First-principles data

Calculations on the silver–hydrogen complex (Ag_Si–H_i) in diamond cubic silicon in Fd-3m (charge +1, spin 1/2, about C1 symmetry, nucleus: Si with 3 Si at 2.32 to 2.35 Å and 1 Ag at 2.52 Å, with the most spin) with DFT-HSE06 yield a Voronoi spin population of the atom of 0.310 electrons, a PAW-sphere s spin population of the atom of 0.014 electrons and a p-projected spin magnetization within the atom's PAW sphere of 0.124 electrons.